DFT results

AlNbCN [P3m1], Cl substituting for C, 1 in 9 / r2SCAN+D3(BJ)-ATM / substitution energy: -0.54 eV
Nb5V [C2/m] / DFT-r2SCAN / density of states within about 0.2 eV of the Fermi level: 1.489 states/eV per atom
Sc₄In₃AlN₈ (scandium indium aluminum nitride) [Pmm2], Al_Sc⁰ (site 1 of 3), 32-atom cell / DFT-r2SCAN / mean outward shift of the defect site's first shell of neighbours: -0.072 Å / largest shift of a host atom: 0.166 Å
IrB₂ (iridium boride) [Pmmn] / WC (remark: doubtful: it includes the strain energy of another functional's geometry) / energy of formation: -0.11 eV/atom